Crystal; Symmetry; Theory; Theoretical least direct gap [eV]
BeSiAsP; I2₁2₁2₁, No. 24; HSE; 1.72